Formula  Case  Functional  Remark  Result
model SiOCH: methylated a-SiO2, 2.8 Si-CH3 nm⁻², 1.4 OH nm⁻²  bis(ethylcyclopentadienyl)ruthenium adsorbed on a full inhibitor layer of octylphosphonic acid (bound by OctPO3H2 + OH* → PC8H18O3* + H2O; 0.7 per nm²), 1.45 nm² cell  transition-state theory on optB88-vdW//r2SCAN+rVV10  not checked against measurements; one patch of a glass that a learned potential made; the slab may have a lower form; with estimated vibrations  Arrhenius activation energy for molecular desorption (250 °C) 1.09 eV; log10[k_des,mol (s⁻¹)] at 150 °C 5.3; log10[k_des,mol (s⁻¹)] at 250 °C 7.8; log10[k_des,mol (s⁻¹)] at 350 °C 9.4
a-Al2O3 (7.2 OH/nm²)  tetrakis(dimethylamido)molybdenum adsorbed, 1.11 nm² cell  transition-state theory on optB88-vdW//r2SCAN+rVV10  not checked against measurements; a lower, reacted state exists; a structure isn't fully relaxed; one patch of a glass that a learned potential made; the slab has a lower form  Arrhenius activation energy for molecular desorption (250 °C) 1.37 eV; log10[k_des,mol (s⁻¹)] at 150 °C 5.5; log10[k_des,mol (s⁻¹)] at 250 °C 8.7; log10[k_des,mol (s⁻¹)] at 350 °C 10.8; log10[k_des,mol (s⁻¹)] at 450 °C 12.3